Computed values

| compound | system | method | remark | nuclear quadrupole coupling constant C_Q of ¹⁷O [MHz] |
|---|---|---|---|---|
| low-density amorphous structure of InGaZnO₄ at 4.75 grams per cubic centimetre | O atom (bonded to 4 In; 2.49 Å from the defect) at an O vacancy holding two H (charge 0; as two H on metals; the missing O was bonded to 2 In and 1 Ga; nearest metals Ga at 1.9 Å, In at 2.3 Å, In at 2.3 Å, In at 3.5 Å and Zn at 4.0 Å) | HSE06 on r²SCAN geometries | such values missed their lab check; a learned potential made the glass; the sign means little, as η is near 1 | 2.13 |